[HSE06-D3(BJ)//r²SCAN+rVV10 with a CCSD(T) cluster correction] amorphous SiO2 with 4.1 F per nm², etch step (*O)2SiF2 + F(g) → (*O)SiF3 + *O• (F• breaking the Si-O back bond, from the Si side), at a site where one Si atom starts bonded to F at 1.56, F at 1.58, O at 1.60, O at 1.61 Å, 1.45 nm² cell (remark: this method missed its lab check on barriers; one patch of a glass that a learned potential made; one site of one small amorphous model; semilocal DFT tends to lower or remove radicals' barriers; the saddle covers only a later part of the step; the surface is metastable, as it has a lower form): activation barrier (from the start of the path) = -0.08 eV, transition-state energy (relative to the separated reactants) = 0.17 eV, overall barrier (largest rise from any state to a later one) = 0.26 eV
[r²SCAN+rVV10] organosilicate glass (SiCOH) with CH3/Si = 1/3 (Si30C10O55H30 model), reaction Si-CH3 + H2 → Si-H + CH4 of one molecule with one Si-CH3 bond, at one 1.83 Å bond picked for a low transition state, with the attacked Si bonded to 3 O and 1 C, and the leaving C to 3 H and 1 Si at angles of 107°, 112° and 113° to the bond (remark: the glass is a bond-switching model; other bonds change too): zero-point correction to the transition-state energy (relative to the free gas and the empty glass) = 0.13 eV
[rev-vdW-DF2//r²SCAN+rVV10] amorphous Si2N2O with 1.7 NH2, 3.4 OH and 3.4 NH per nm², reaction N-H* + Si2H6 → N-SiH3* + SiH4, 1.18 nm² cell (remark: r2SCAN+rVV10 missed its lab check on barriers; its edge-sharing tetrahedra may be unusually reactive; one patch of a glass that a learned potential made; the slab has a lower form): activation barrier (from the adsorbed state) = 1.66 eV, transition-state energy (relative to the separated reactants) = 1.24 eV
[rev-vdW-DF2//r²SCAN+rVV10] a-Si3N4 surface bearing 4.3 NH2 groups and 4.3 NH groups per nm², tris(acetylacetonato)ruthenium adsorbed on a full inhibitor layer of acetic acid (bound by AcOH + NH2* → C2H3O2* + NH3; 4.3 per nm²), 1.16 nm² cell (remark: not checked against measurements; crowded by its periodic images; one patch of a glass that a learned potential made; the slab has a lower form): molecular adsorption energy (negative if bound) = -0.88 eV
[ωB97M-V//r²SCAN+rVV10] EtOH adsorbed on Si0.5Ge0.5(100), with OH on each dimer's Si and H on its Ge, on alternate sides of the row, coverage 0.82 per nm², intact (remark: not checked against measurements; one random arrangement of the alloy): adsorption energy (negative if bound) = -0.73 eV
[CCSD(T)//ωB97X-D3(BJ)] gaseous RhI, name: rhodium monoiodide (remark: not checked against measurements; spin-contaminated): adiabatic electron affinity = 1.67 eV
[B3LYP-D4/C-PCM] first intermediate species in the mechanism by which OH⁻ splits the Si–Ge linkage of SiH(GeH3)(OH)–GeH3 (a molecular cluster model of SiGe) in water, 3 further explicit waters, etchant at 1 mol/L, associative path; at this point: adduct: Si-Ge distance (bond to the leaving group) = 2.579 Å
[TASK] a Si dangling bond (backed by two N and one O) near the interface of Si2N2O on Si(001), 3.5 Å into the amorphous Si2N2O from interface 1 (remark: one site in one model; the same calculation in HSE06 missed its lab check): effective correlation energy U (charge 0) = 2.19 eV
[PW6B95-D3(BJ)//ωB97X-D3(BJ)] gas-phase reaction HfI4 + Si(OH)2(OSiH3)2 → Hf(OSi(OH)(OSiH3)2)I3 + HI, second reactant: a molecular model of a geminal silanol; surface modeled: silica (remark: not checked against measurements; the new group bends back onto the metal, which a surface may not allow): reaction enthalpy at 298 K = -29.9 kJ/mol
[DD-r²SCAN] monoclinic ZrO2 (P21/c), Si on Zr's site next to interstitial O, in its lowest form at each charge (remark: not checked against measurements): relaxation volume (charge +1, Fermi level at the valence band top) = -0.1 Å³, relaxation volume (charge +1, Fermi level at the conduction band bottom) = 0.2 Å³
[r²SCAN+rVV10] Ga adatom on freestanding h-BN (monolayer) with a four-atom pore, made by removing one N and its three neighbours, with all 6 rim atoms replaced by O (remark: this method missed its lab check): binding energy (at its deepest site, against the free atom, positive if bound) = 0.41 eV, energy relative to the free atom (at the transition state for passing through) = -0.04 eV, energy relative to bulk Ga (at its deepest site) = 2.62 eV, energy relative to bulk Ga (at the transition state for passing through) = 2.99 eV, energy relative to an adatom on the pristine sheet (at its deepest site) = -0.09 eV, energy relative to an adatom on the pristine sheet (at the transition state for passing through) = 0.28 eV
[r²SCAN+rVV10//rev-vdW-DF2] breakdown of CH2NH2 already adsorbed on Al/Sc-terminated Al3Sc(111) into CH2* and NH2* (remark: the same calculation in rev-vdW-DF2 missed its lab check): activation barrier from the adsorbed reactant = 1.22 eV